Simulation summary

1. Y$_2$CrN$_4$ in P2$_1$/m, no. 11: HSE calculated energy gap 2.21 eV
2. Ca$_3$ZnIn$_3$Ge$_2$ in P$\bar{6}$2m, no. 189: r²SCAN reflectance trough wavelength 740 nm, dip reflectance 56 %